First-principles data

Task: estimate the PET-MAD-S 1.6 (machine-learned potential) result for ZrWTe8 (No. 89) (ε_biax = -1% in the (110) plane).
Answer: V/N 30.3 A^3/atom

Task: estimate the DFT-PBE result for a sheet of Sb4Se5S.
Answer: valence band maximum below the vacuum level 5.73 eV

Task: estimate the PET-OMat-S (machine-learned potential) result for AgNiAsCl (No. 160).
Answer: V/N 18.5 A^3/atom

Q: What does DFT-PBEsol give for erbium niobate (No. 119) (ε_biax = -1% in the (001) plane)?
A: The a is 3.953 Å, the length of lattice vector c is 10.96 Å, the calculated density is 6.290 g/cm3, the mean distance to the closest neighbouring atom is 2.001 Å, the shortest Nb–neighbor distance in the first coordination shell is 1.963 Å and the longest Nb bond length in the first coordination shell is 1.999 Å.

Q: What does LAK give for a two-dimensional crystal of molybdenum diselenide (biaxially strained in plane by +1%)?
A: The strain energy per atom is 2.547 meV/atom and the average in-plane stress (tensile positive) is 1.327 N/m.

Q: What does revTPSS give for alpha-titanium (ε_biax = +0.8% in the (0001) plane)?
A: The mean density of states in a window of roughly ±0.2 eV centred on E_F is 1.015 states/eV per atom, the strain energy per atom is 0.808 meV/atom and the average of the two in-plane principal stresses (tension taken as positive) is 1.696 GPa.

Task: estimate the revPBE+D3 result for w-BN (P63mc) (+2.4% biaxial strain in the (0001) plane, other dimensions held).
Answer: softest optical mode frequency at q = 0 (negative if unstable) 483.1 cm^-1

Task: estimate the DFT-PBE result for sphalerite (zinc sulfide).
Answer: ε(0) 9.3
Experiment gives it a static permittivity of 8.3 (sphalerite, at 10^12 Hz).